{"compound": "orthorhombic HgP2", "space_group": "Pna2_1", "system": "+0.75% [001] uniaxial strain", "method": "PBEsol", "theoretical smallest direct gap [eV]": 1.280}
{"compound": "orthorhombic Nb2Ti", "space_group": "Cmmm", "method": "PBEsol", "density of states within about 0.2 eV of the Fermi level [states/eV per atom]": 1.585}
{"compound": "cubic CuV3", "space_group": "Pm-3n", "method": "LDA", "remark": "doubtful", "volume [Å³ per atom]": 12.2}
{"compound": "PdSe", "space_group": "P42/mmc", "system": "at 1.5 GPa", "method": "PBEsol", "density of states within about 0.2 eV of the Fermi level [states/eV per atom]": 0.322, "mean Fermi velocity [10⁵ m/s]": 2.538, "Drude plasma energy (mean over directions) [eV]": 1.592, "Drude plasma energy (in the basal plane) [eV]": 1.400, "Drude plasma energy (along c) [eV]": 1.919, "resistivity times mean free path, ρλ (mean over directions) [10⁻¹⁶ Ω m²]": 61.66}
{"compound": "tetragonal AlRh2Mg", "space_group": "P4/mmm", "method": "MACE-MPA-0 (machine-learned potential)", "shear modulus (Hill average) [GPa]": 85.47, "Young's modulus (Hill average) [GPa]": 214.2, "elastic constant C11 [GPa]": 263.6, "elastic constant C12 [GPa]": 91.00, "elastic constant C13 [GPa]": 94.23, "elastic constant C33 [GPa]": 217.4}
{"compound": "rhombohedral Zn2BeMgTe4", "space_group": "R3m", "method": "r²SCAN0", "theoretical smallest direct gap [eV]": 3.576}
{"compound": "rhombohedral Sc2Te3", "space_group": "R-3c", "method": "LDA", "bulk modulus [GPa]": 56}
{"compound": "W3MoO8", "space_group": "Pmm2", "method": "rVV10", "volume [Å³ per atom]": 11.7}
{"compound": "rocksalt TiC", "system": "-1.5% [001] uniaxial strain", "method": "PBEsol", "resistivity at 300 K [μΩ cm]": 11.9, "lab value": "unstrained TiC (face-centred cubic, Fm-3m): resistivity 68 μΩ cm (298 K)"}
{"compound": "InAu5Al", "space_group": "P4/mmm", "method": "HSE06", "density of states within about 0.2 eV of the Fermi level [states/eV per atom]": 0.256}
{"compound": "orthorhombic Zn2MgSeTe2", "space_group": "Imm2", "method": "r2SCAN", "lowest optical phonon at the zone centre (negative if imaginary) [cm⁻¹]": 57.26, "mean lattice thermal conductivity at 300 K [W/(m K)]": 10.95, "mean lattice thermal conductivity at 300 K with a single isotope of each element [W/(m K)]": 11.38}
{"compound": "rhombohedral Al2Ni5", "space_group": "R-3m", "method": "r2SCAN", "volume [Å³ per atom]": 11.2}